| formula | case | method | remark | log10 k$_∞$ (s⁻¹), upper bound, 200 °C | log10 k$_∞$ (s⁻¹), upper bound, 300 °C | log10 k$_∞$ (s⁻¹), upper bound, 400 °C |
|---|---|---|---|---|---|---|
| gas-phase reaction TiF4(py) → TiF4 + pyridine | py: pyridine | a collision-limit estimate on CCSD(T)//PBE0-D3(BJ) | not checked against measurements | 7.6 | 9.3 | 10.6 |
| gas-phase reaction B(OEt)3 → B(OEt)2 + OEt | - | a collision-limit estimate on ωB97M(2)//PBE0-D3(BJ) | not checked against measurements | -40.9 | -30.0 | -22.4 |